Computed values

tetragonal MoSi2(110) surface (Mo/Si-terminated) containing one Ru-on-Si point defect at a depth of 4.5 Å
functional: BEEF-vdW on rescaled rev-vdW-DF2 geometries
remark: the same calculation in rev-vdW-DF2 missed its lab check on pure metals
substitution energy of Ru for Si relative to bulk Ru and bulk Si: 3.13 eV

MoCl4 + CH3OH → MoH(CH3O)Cl4 (gas phase, oxidative addition)
functional: CCSD(T)//ωB97X-D3(BJ)
remark: the same calculation in ωB97M-V missed its lab check on activation energies; its basis overbinds saddles with such heavy atoms, so the barrier is probably too low
ΔH‡ (298 K, singlet path, vs. separated reactants): 177.9 kJ/mol